Simulation summary

r²SCAN predicts that K₆Fe₂O₅ (Cm) ([001] axis strained by +1.6%, remaining dimensions unchanged) has a net spin moment of 0.00 μ_B/atom.

HSE06+D3 predicts that MoH₃F₃ (R3m) (at 12 GPa) has a relative change in volume ΔV/V_0 of -9.489 %.

HLE17 gives RbRuS₂ (C2/c) (at 1.5 GPa) a density of states N(E) averaged over approximately E_F ± 0.2 eV of 1.015 states/eV per atom.

GGA-PBEsol predicts that orthorhombic WB (uniaxial strain ε = -0.8% along [010]) has a density of states N(E) averaged over approximately E_F ± 0.2 eV of 0.393 states/eV per atom, a mean carrier speed at the Fermi energy of 6.614 10⁵ m/s, an energy difference ΔE with respect to the unstrained lattice of 0.732 meV per atom and a uniaxial tensile stress (negative in compression) of -3.093 GPa.